At the r2SCAN molecular dynamics level, the recoil ejection of SiH from the surface of Si0.5Ge0.5(100)-(2 × 1) with singly H-capped dimer atoms and 3.3 × 10¹⁴ cm⁻² of added O (single trajectory, 15.58 eV kick to the whole SiH group along the outward normal (1 Si-Ge and 2 Si-O surface bonds, Si 1.36 Å below the topmost atom), 1.22 nm² surface cell at 0 K) shows a F_restoring on SiH at t = 66.25 fs of 1.21 eV/Å and a F_restoring on SiH at t = 86.55 fs of 0.36 eV/Å.